DFT results

Formula, Space group, Case, Functional, Remark, Result
In4PAs2Sb, P3m1, P3m1 order with 10% unlike pairs, PBE, doubtful: it includes the strain energy of another functional's geometry, energy relative to the P3m1 ordering with 20% unlike pairs 0.059 meV atom⁻¹
Cs2Sn2Cl3Br3, P4mm, -, PBE, -, mean atomic volume 38.3 Å³ per atom
AlBN₂, P3m1, -, MACE-MPA-0+D3(BJ) (machine-learned potential), -, Hill shear modulus 132.9 GPa; modulus of elasticity (Hill average) 334.6 GPa; elastic stiffness c11 413.7 GPa; elastic stiffness c12 148.7 GPa; elastic stiffness c13 89.36 GPa; elastic stiffness c33 616.2 GPa
CsRbPdIBr₅, Imm2, -, rev-vdW-DF2, -, mean atomic volume 34.0 Å³ per atom